When boron on Si sites in the B20 CoSi(001) / Ti-terminated TiN(111) coincidence interface (solute replacing Si, d = 1.0 Å from the interface plane, solute density 1/1.15 nm⁻², coincidence cell 6:15, twist 0°, ε(TiN) = 1.5%, -2.4%) is calculated with DFT-r2SCAN (remark: not checked against measurements; an idealized interface, with no sites tried inside the TiN; the host has moments that may be an artifact; the interface was relaxed in a higher electronic state), the segregation energy from a substitutional site in bulk CoSi (negative if bound) is -0.41 eV.